Computed values

formula  system  method  remark  result
gas-phase reaction CH2CCHCHCHCCH → CH2CCCHCHCCH + H  -  r2SCAN-D4//PBE0-D3(BJ)  not checked against measurements  molar reaction enthalpy at 298 K 326.4 kJ/mol
gas-phase abstraction Ti(CH3CH(CH3)O)4 + H → Ti(CH3CH(CH2)O)(CH3CH(CH3)O)3 + H2  -  r2SCAN-D4//ωB97X-D3(BJ)  the same calculation in ωB97M-V missed its lab check on transition metals' reaction enthalpies  ΔH of reaction at 298 K -20.6 kJ/mol
gas-phase formation of ZrH₃F and SiH₃F from ZrH₂F₂ and SiH₄ via ligand exchange  -  PW6B95-D3(BJ)//ωB97X-D3(BJ)  not checked against measurements  ΔH of reaction at 298 K 118.7 kJ/mol
the gas-phase oxidative addition CoH(PF3)3 + Si2H6 → CoH(SiH3)2(PF3)3  -  ωB97M-V//ωB97X-D3(BJ)  this method missed its lab check on transition metals' reaction enthalpies  ΔH of reaction at 298 K -153.3 kJ/mol; Gibbs free energy of reaction at 100 °C and 1 bar -82.3 kJ/mol; Gibbs free energy of reaction at 200 °C and 1 bar -63.3 kJ/mol; Gibbs free energy of reaction at 300 °C and 1 bar -44.5 kJ/mol; Gibbs free energy of reaction at 400 °C and 1 bar -25.8 kJ/mol
the gas-phase ligand exchange Cu(iPr-amd) + Al(N(CH3)2)3 → Cu(N(CH3)2) + Al(N(CH3)2)2(iPr-amd)  iPr-amd: N,N'-diisopropylacetamidinate  PBE0-D3(BJ)//ωB97X-D3(BJ)  not checked against measurements  ΔH of reaction at 298 K -30.2 kJ/mol
gas-phase insertion pathway from SiH₂I₂ + SiF₂ to SiH₂ISiF₂I  -  r2SCAN-D4//ωB97X-D3(BJ)  -  ΔH of reaction at 298 K -151.1 kJ/mol
the gas-phase protolysis SiF2(OH)2 + H2O → SiF(OH)3 + HF  -  PW6B95-D3(BJ)//ωB97X-D3(BJ)  -  ΔH of reaction at 298 K 38.2 kJ/mol
gas-phase protolysis Ni(Me-amd)2 + N2H4 → Ni(Me-amd)(NH2NH) + HMe-amd  HMe-amd: N,N'-dimethylacetamidine, Me-amd: N,N'-dimethylacetamidinate  PBE0-D3(BJ)//ωB97X-D3(BJ)  the same calculation in ωB97M-V missed its lab check on transition metals' reaction enthalpies  ΔH of reaction at 298 K 37.1 kJ/mol
gas-phase reaction W(NH₂)₃Cl₂ + NH₃ → W(NH₂)₄Cl + HCl  -  r2SCAN-D4//ωB97X-D3(BJ)  the same calculation in ωB97M-V missed its lab check on transition metals' reaction enthalpies; strong spin-orbit coupling is left out  ΔH of reaction at 298 K 56.7 kJ/mol
the gas-phase protolysis TaH3Cp2 + CH3SH → TaH3(CH3S)Cp + CpH  -  ωB97M-V//ωB97X-D3(BJ)  this method missed its lab check on transition metals' reaction enthalpies  ΔH of reaction at 298 K 111.5 kJ/mol; Gibbs free energy of reaction at 100 °C and 1 bar 104.8 kJ/mol; Gibbs free energy of reaction at 200 °C and 1 bar 103.0 kJ/mol; Gibbs free energy of reaction at 300 °C and 1 bar 101.2 kJ/mol; Gibbs free energy of reaction at 400 °C and 1 bar 99.5 kJ/mol
the gas-phase protolysis NbCl4I + HI → NbCl3I2 + HCl  -  CCSD(T)//ωB97X-D3(BJ)  the same calculation in ωB97M-V missed its lab check on transition metals' reaction enthalpies  ΔH of reaction at 298 K -1.4 kJ/mol
gas-phase reaction SnClI + HI → SnI₂ + HCl  -  PBE0-D3(BJ)//ωB97X-D3(BJ)  -  ΔH of reaction at 298 K -19.4 kJ/mol
GaF₃ + SiHCl₃ → Ga(SiCl₃)F₂ + HF (silylation, gas phase)  -  PBE0-D3(BJ)//ωB97X-D3(BJ)  not checked against measurements  ΔH of reaction at 298 K 35.3 kJ/mol
gas-phase reaction Ta(OH)₂F₃ + H₂O → Ta(OH)₃F₂ + HF  -  PBE0-D3(BJ)//ωB97X-D3(BJ)  the same calculation in ωB97M-V missed its lab check on transition metals' reaction enthalpies  ΔH of reaction at 298 K 37.2 kJ/mol
gas-phase reaction MoO₂(NH₂)Br + NH₃ → MoO₂(NH₂)₂ + HBr  -  PW6B95-D3(BJ)//ωB97X-D3(BJ)  the same calculation in ωB97M-V missed its lab check on transition metals' reaction enthalpies  ΔH of reaction at 298 K 68.4 kJ/mol
gas-phase formation of SiBr₃Cl and SiBrCl₃ from SiBr₄ and SiCl₄ via ligand exchange  -  ωB97M-V//ωB97X-D3(BJ)  not checked against measurements  ΔH of reaction at 298 K 1.2 kJ/mol; Gibbs free energy of reaction at 100 °C and 1 bar -8.0 kJ/mol; Gibbs free energy of reaction at 200 °C and 1 bar -10.6 kJ/mol; Gibbs free energy of reaction at 300 °C and 1 bar -13.3 kJ/mol; Gibbs free energy of reaction at 400 °C and 1 bar -15.9 kJ/mol
gas-phase reaction MoCl₄ + CH₃SH → Mo(CH₃S)Cl₃ + HCl  -  ωB97M-V//ωB97X-D3(BJ)  this method missed its lab check on transition metals' reaction enthalpies  ΔH of reaction at 298 K 13.6 kJ/mol; Gibbs free energy of reaction at 100 °C and 1 bar 13.8 kJ/mol; Gibbs free energy of reaction at 200 °C and 1 bar 14.5 kJ/mol; Gibbs free energy of reaction at 300 °C and 1 bar 15.1 kJ/mol; Gibbs free energy of reaction at 400 °C and 1 bar 15.7 kJ/mol
gas-phase formation of SiHClI₂ and SiHCl₃ from SiH₂I₂ and SiCl₄ via ligand exchange  -  r2SCAN-D4//ωB97X-D3(BJ)  not checked against measurements  ΔH of reaction at 298 K -0.6 kJ/mol
oxygen atom transfer between RuH₂(PF₃)₃ and N₂O to give RuH₂(O)(PF₃)₃ and N₂ in the gas phase  -  ωB97M-V//ωB97X-D3(BJ)  this method missed its lab check on transition metals' reaction enthalpies; a species has a lower, rearranged form; a species is a high-lying triplet, not what would really form  ΔH of reaction at 298 K -60.0 kJ/mol; Gibbs free energy of reaction at 100 °C and 1 bar -63.1 kJ/mol; Gibbs free energy of reaction at 200 °C and 1 bar -64.1 kJ/mol; Gibbs free energy of reaction at 300 °C and 1 bar -65.1 kJ/mol; Gibbs free energy of reaction at 400 °C and 1 bar -66.3 kJ/mol
gas-phase formation of WO₂ClI and SiH₂ClI from WO₂Cl₂ and SiH₂I₂ via ligand exchange  -  CCSD(T)//ωB97X-D3(BJ)  not checked against measurements  ΔH of reaction at 298 K -12.2 kJ/mol
the gas-phase protolysis W(CH3)4(OH)2 + H2O → W(CH3)3(OH)3 + CH4  -  CCSD(T)//ωB97X-D3(BJ)  the same calculation in ωB97M-V missed its lab check on transition metals' reaction enthalpies  ΔH of reaction at 298 K -117.1 kJ/mol
gas-phase reaction GeCl₄ + HBr → GeBrCl₃ + HCl  -  PBE0-D3(BJ)//ωB97X-D3(BJ)  -  ΔH of reaction at 298 K -7.9 kJ/mol
the gas-phase reaction MoO2Br2 + Si(OOH)(OSiH3)3 → MoO(OOSi(OSiH3)3)(OH)Br2  second reactant: a molecular model of a hydroperoxide; surface modeled: silica  r2SCAN-D4//ωB97X-D3(BJ)  not checked against measurements; the new group bends back onto the metal, which a surface may not allow  ΔH of reaction at 298 K -28.7 kJ/mol
gas-phase silylation Ru(C2H5)Cp(CO)2 + SiH2Cl2 → Ru(SiHCl2)Cp(CO)2 + C2H6  -  PW6B95-D3(BJ)//ωB97X-D3(BJ)  not checked against measurements  ΔH of reaction at 298 K -158.4 kJ/mol
gas-phase abstraction Rh(MeCp)(chd) + F → Rh(cyclo[CH2CHCHCHCHCH])(MeCp) + HF  chd: 1,3-cyclohexadiene  PW6B95-D3(BJ)//ωB97X-D3(BJ)  the same calculation in ωB97M-V missed its lab check on transition metals' reaction enthalpies  ΔH of reaction at 298 K -225.1 kJ/mol
gas-phase reaction BBr₂F + HF → BBrF₂ + HBr  -  r2SCAN-D4//ωB97X-D3(BJ)  -  ΔH of reaction at 298 K -78.1 kJ/mol
gas-phase reaction InH₂(CH₃) + H₂ → InH₃ + CH₄  -  PW6B95-D3(BJ)//ωB97X-D3(BJ)  -  ΔH of reaction at 298 K -38.4 kJ/mol
the gas-phase protolysis InF3 + CH3CH2OH → In(CH3CH2O)F2 + HF  -  PBE0-D3(BJ)//ωB97X-D3(BJ)  -  ΔH of reaction at 298 K 15.2 kJ/mol
gas-phase reaction TaH₃F₂ + H₂ → TaH₄F + HF  -  ωB97M-V//ωB97X-D3(BJ)  this method missed its lab check on transition metals' reaction enthalpies  ΔH of reaction at 298 K 219.2 kJ/mol; Gibbs free energy of reaction at 100 °C and 1 bar 205.4 kJ/mol; Gibbs free energy of reaction at 200 °C and 1 bar 201.8 kJ/mol; Gibbs free energy of reaction at 300 °C and 1 bar 198.3 kJ/mol; Gibbs free energy of reaction at 400 °C and 1 bar 194.9 kJ/mol
gas-phase formation of Nb(CH₃)₂Cl₃ and Al(CH₃)₂Cl from Nb(CH₃)Cl₄ and Al(CH₃)₃ via ligand exchange  -  PBE0-D3(BJ)//ωB97X-D3(BJ)  not checked against measurements  ΔH of reaction at 298 K -40.8 kJ/mol
gas-phase ligand exchange Hf(N(CH3)2)3Cp + AlH3 → HfH(N(CH3)2)2Cp + AlH2(N(CH3)2)  -  PBE0-D3(BJ)//ωB97X-D3(BJ)  not checked against measurements  ΔH of reaction at 298 K -12.6 kJ/mol
gas-phase reaction CH3C(CH3)NCHCH2 → CH3C(CH3)NH + C2H2  -  ωB97M(2)//PBE0-D3(BJ)  not checked against measurements  molar reaction enthalpy at 298 K 140.2 kJ/mol